Computed values

At the EAM (force field) level, PtAgCuAl (space group Pmmm, No. 47) (uniaxially strained by +1.6% along [010], zero transverse strain) (remark: doubtful: it relaxed to a cell whose proportions differ from the given one's by over 8%) shows a strain energy per atom of 2.079 meV/atom and a uniaxial normal stress (compression negative) of 2.726 GPa.
At the GGA-PBEsol level, BaSrZrSnO6 (space group F-43m) (+2.4% biaxial strain in the (001) plane) shows a strain energy per atom of 15.87 meV/atom and an avg. in-plane stress (+ = tension) of 7.321 GPa.
At the RPBE level, stannite Cu2ZnSnS4 (+1.6% (100) biaxial strain) shows a strain energy per atom of 2.414 meV/atom and an avg. in-plane stress (+ = tension) of 1.071 GPa.
According to rigid-ion Morse (force field), Mg2TiGeO6 (space group R3) (-3% biaxial strain in the (0001) plane) has a strain energy per atom of 26.44 meV/atom and an avg. in-plane stress (+ = tension) of -14.35 GPa.
According to PET-OMat-S (machine-learned potential), an ultrathin sheet of PtSe2 (biaxial strain ε∥ = +0.75%) has a strain energy per atom of 1.172 meV/atom and a mean in-plane 2D stress (positive = tensile) of 0.602 N/m.
At the GGA-PBEsol level, α-Si3N4 (ε_biax = -2.25% in the (0001) plane, all other strains zero) (remark: doubtful) shows a strain energy per atom of 19.17 meV/atom.
At the rigid-ion Morse (force field) level, ordered Ge0.25Si0.75O2 (space group C2/m, No. 12) (ε_biax = -2.4% in the (001) plane, all other strains zero) shows a strain energy per atom of 24.76 meV/atom and an avg. in-plane stress (+ = tension) of -20.21 GPa.
According to r2SCAN+D3(BJ), ordered Sn0.5Si0.5O2 (space group Cmmm, No. 65) (sheared by +5.4% between the [100] and [001] axes) (remark: doubtful: it includes the strain energy of another functional's geometry) has a strain energy per atom of 18.41 meV/atom.
At the r²SCAN level, cubic SrTiO3 (space group Pm-3m) (+1% biaxial strain in the (001) plane) shows a strain energy per atom of 2.651 meV/atom and an avg. in-plane stress (+ = tension) of 3.784 GPa.
At the GGA-PBE level, Si2GeSn (space group P3m1) (+3% biaxial strain in the (0001) plane) shows a strain energy per atom of 19.30 meV/atom and an avg. in-plane stress (+ = tension) of 3.957 GPa.
According to SevenNet-0+D3(BJ) (machine-learned potential), stannite-type Cu2HgGeS4 (+0.75% uniaxial strain parallel to [110]) has a strain energy per atom of 0.208 meV/atom and a uniaxial normal stress (compression negative) of 0.455 GPa.
According to SevenNet-l3i5 (machine-learned potential), Cu2InGaSe4 (space group I-42m) (+1.5% uniaxial strain along [001]) has a strain energy per atom of 0.612 meV/atom and a uniaxial normal stress (compression negative) of 0.565 GPa.
At the PET-MAD-S 1.6+D3(BJ) (machine-learned potential) level, TiSn2S4Se2 (space group P-3m1, No. 164) (-1.6% (0001) biaxial strain) shows a strain energy per atom of 5.810 meV/atom and an avg. in-plane stress (+ = tension) of -2.623 GPa.
At the PET-OMAD-S (machine-learned potential) level, Si4C3Ge (space group Cm, No. 8) (+1% uniaxial strain parallel to [001]) shows a strain energy per atom of 1.174 meV/atom and a uniaxial normal stress (compression negative) of 2.783 GPa.
At the PBE+D3(BJ) level, ordered GaTe0.5Se0.25S0.25 (space group P3m1, No. 156) (-2.4% uniaxial strain parallel to [11-20]) shows a strain energy per atom of 3.837 meV/atom and a uniaxial normal stress (compression negative) of -1.921 GPa.
According to GGA-PBEsol, ordered Si0.1Ge0.9 (space group Imm2, No. 44) (ε_biax = -1.5% in the (100) plane, all other strains zero) (remark: doubtful) has a strain energy per atom of 6.036 meV/atom.
According to GGA-PBE, Zn4WO7 (space group F-43m, No. 216) (-1% (111) biaxial strain) (remark: doubtful: it includes the strain energy of another functional's geometry) has a strain energy per atom of 12.59 meV/atom.
At the MACE-MPA-0 (machine-learned potential) level, V2SiN2S2 (space group P-6m2, No. 187) (-2.4% (0001) biaxial strain) shows a strain energy per atom of 17.07 meV/atom and an avg. in-plane stress (+ = tension) of -10.25 GPa.
At the optB88-vdW level, HfSnS2Se2 (space group Cm, No. 8) (+0.8% (001) biaxial strain) shows a strain energy per atom of 0.781 meV/atom and an avg. in-plane stress (+ = tension) of 0.587 GPa.
According to PET-MAD-S 1.6 (machine-learned potential), Ge3Si (space group Cm) (-3% biaxial strain in the (001) plane) has a strain energy per atom of 17.82 meV/atom and an avg. in-plane stress (+ = tension) of -4.478 GPa.
According to PET-OMAD-S (machine-learned potential), CuZr (space group Cm, No. 8) (+1% (010) biaxial strain) has a strain energy per atom of 1.401 meV/atom and an avg. in-plane stress (+ = tension) of 1.280 GPa.
According to Stillinger-Weber (force field), CdZn5SeTe5 (space group P3m1, No. 156) (+2.4% (11-20) biaxial strain) has a strain energy per atom of 8.615 meV/atom and an avg. in-plane stress (+ = tension) of 2.035 GPa.
At the CHGNet 0.3.0 (machine-learned potential) level, epsilon-Bi2O3 (-1% (100) biaxial strain) (remark: doubtful: it relaxed to a cell whose proportions differ from the given one's by over 8%) shows a strain energy per atom of 0.878 meV/atom and an avg. in-plane stress (+ = tension) of -0.758 GPa.
At the CHGNet 0.3.0+D3(BJ) (machine-learned potential) level, Ba2Si (space group Fm-3m, No. 225) (+1.5% (001) biaxial strain) shows a strain energy per atom of 2.583 meV/atom and an avg. in-plane stress (+ = tension) of 0.703 GPa.